First-principles data

Ga6ZrMg (space group P4/mmm, #123), neutral magnesium vacancy, vs. pure elements, 32 atoms/cell by DFT-HSE06 (remark: doubtful: it includes the strain energy of another functional's geometry) -> defect formation energy 0.1 eV
SrV4O10 (space group P-1), Pt substituting for V (site 3 of 4), 1 in 8 by DFT-HSE06 (remark: doubtful) -> calculated widest gap near the Fermi level 1.823 eV
Y2La2O (space group P4/mmm, #123), neutral interstitial yttrium, vs. pure elements, 30 atoms/cell by MACE-MPA-0 (machine-learned potential) -> defect formation energy 3.7 eV
TiTa3Mn8 (space group P3m1), Zr substituting for Ta (next to 12 Mn, 3 Ta and 1 Ti), 1 in 9 by OFR2 -> density of states within about 0.4 eV of the Fermi level 1.161 states/eV per atom, spin polarisation near the Fermi level 13.20 %, largest spin moment on one atom 1.185 μB